Simulation summary

Task: estimate the GGA-PBEsol result for Si_{i}[0] in Ge3Si2 (#166) (30-atom cell).
Answer: largest displacement magnitude among host-lattice atoms 1.560 Å

Q: What does r²SCAN give for TiCoSi4 (#38)?
A: The cell parameter a is 3.582 Å, the cell length b is 3.473 Å, the cell length c is 12.41 Å, the D_calc is 4.713 g/cc, the average nearest-neighbour interatomic distance is 2.421 Å and the shortest interatomic distance is 2.378 Å.

Task: estimate the HSE06 result for a two-dimensional (2D) nanosheet of r-BN (#160) (3 layers) (remark: doubtful).
Answer: valence band maximum below the vacuum level 6.7 eV

Q: What does r²SCAN give for a neutral vanadium-on-Hf antisite defect in C15 HfV2 (#227) (24-atom cell, V-rich)?
A: The formation energy is 0.5 eV.

Q: What does SevenNet-l3i5 (machine-learned potential) give for the (001) surface of ZrTiO4 (P2/c) (12.7 Å film)?
A: The γ_surf is 0.9 J/m².

Q: What does LDA give for a (110) thin film of MgO (about 8 Å thick, with Cd for the outermost Mg)?
A: The valence band maximum below the vacuum level is 5.7 eV.

Q: What does GGA-PBE give for a (100) thin film of BaIn4 (about 7 Å thick, with Al for the outermost In)?
A: The calculated energy band gap is 0.0 eV.

Q: What does PET-OMat-S+D3(BJ) (machine-learned potential) give for K2AlInTe4 (#121)?
A: The Voigt–Reuss–Hill shear modulus is 12.48 GPa, the E_VRH is 31.34 GPa, the highest Γ-point phonon frequency of the simulation cell is 297.4 cm-1, the energy of mixing ΔE_mix (reference states: KAlTe2 and KInTe2, both in space group I4/mcm) is 2.357 meV per atom, the Poisson's ratio from the Hill-averaged bulk and shear moduli is 0.256 and the longitudinal acoustic velocity (polycrystalline average) is 2.847 km/s.

Task: estimate the GGA-PBE result for ZnSc2O4 spinel.
Answer: V/N 12 A^3/atom

Task: estimate the GGA-PBE result for the LiNiO2 (0 0 1) surface (#141) (6.3 Å film).
Answer: γ_surf 1.2 J/m²

Task: estimate the GGA-PBE result for SnGeSi (Imm2).
Answer: density of states within about 0.2 eV of the Fermi energy 0.082 states/eV per atom

Q: What does LDA give for Ga3NPAs (P3m1)?
A: The density of states within about 0.4 eV of the Fermi energy is 0.078 states/eV per atom.

Q: What does r2SCAN+rVV10 give for Si_{Al} in AlBNP (#187) (1 in 9) (remark: doubtful: the moment doesn't fit the electron count, so bands are partly filled on this k-mesh)?
A: The net spin magnetization integrated over the cell is 0.555 μB and the largest atomic spin magnetic moment is 0.021 μB.

Q: What does GGA-PBE give for the cubic Mg2Ge (1 1 1) surface (7.4 Å film)?
A: The electron affinity (EA) is 2.7 eV.

Task: estimate the TPSS result for the RuAl2 (1 0 0) surface (#139) (9.5 Å film).
Answer: work function φ 4.2 eV

Q: What does SevenNet-0 (machine-learned potential) give for the ZrNiGe2 (1 0 0) surface (#31) (3.9 Å film)?
A: The γ_surf is 1.1 J/m².

Task: estimate the GGA-PBEsol result for the (010) surface of PbSi3CGe3 (Cm) (11.5 Å film).
Answer: density of states within about 0.2 eV of the Fermi energy 0.299 states/eV per atom

Q: What does PBE+D3(BJ) give for the RbNaHI (1 1 0) surface (#99) (9.2 Å film)?
A: The electron affinity (EA) is 1.5 eV.

Q: What does PW91 give for a (001) film of TaAl12 (about 8 Å thick, with Ti for the outermost Al)?
A: The calculated energy band gap is 0.0 eV.

Task: estimate the GGA-PBE result for MnFe2 (Fmmm).
Answer: formation energy from the elements 0.1 eV/atom

Q: What does GGA-PBE give for the ZrTaCN (11-20) surface (#160) (4.8 Å film)?
A: The average nearest-neighbour interatomic distance is 2.162 Å, the extent of the slab's atomic coordinates along the surface normal is 3.272 Å and the shortest interatomic distance is 2.104 Å.

Task: estimate the GGA-PBEsol result for Ge5SSe2Te2 (#160).
Answer: V/N 23 A^3/atom

Task: estimate the GGA-PBEsol result for Cd2TiSnO6 (#146).
Answer: V/N 12 A^3/atom

Q: What does PET-OMat-S+D3(BJ) (machine-learned potential) give for a neutral Te vacancy (next to 3 Sb) in BiSbTe3 (R3m) (35-atom cell, from the pure elements)?
A: The formation energy is 1.5 eV.

Q: What does r2SCAN+rVV10 give for a two-dimensional (2D) nanosheet of PbBr2 (#64) (1 layer)?
A: The cleavage energy is 0.1 J/m².

Q: What does MACE-MPA-0 (machine-learned potential) give for Ge2BiSbSe5 (#8)?
A: The V/N is 29 A^3/atom.

Q: What does r²SCAN give for the hcp Pd (10-10) surface (14.4 Å film)?
A: The work function φ is 5.2 eV.
In the lab, Pd (Fm-3m) shows a work function of 5.12 eV (given as chemical potential of solid metal).

Task: estimate the GGA-PBE result for Se_{S}[0] in a sheet of HfSSe (36-atom cell).
Answer: valence band maximum below the vacuum level 5.8 eV

Q: What does r²SCAN give for Zr5Te4 (#87)?
A: The formation energy from the elements is -1.0 eV/atom.

Task: estimate the GGA-PBE result for Pb3Ge2Si (#156).
Answer: cell parameter a 4.516 Å, cell length c 11.08 Å, D_calc 6.745 g/cc, average nearest-neighbour interatomic distance 2.755 Å and shortest interatomic distance 2.726 Å

Task: estimate the revPBE result for the 3R-CaSi2 (10-11) surface (12.9 Å film).
Answer: γ_surf 0.9 J/m²

Task: estimate the r²SCAN result for SnGeO4 (#47).
Answer: formation energy from the elements -1.8 eV/atom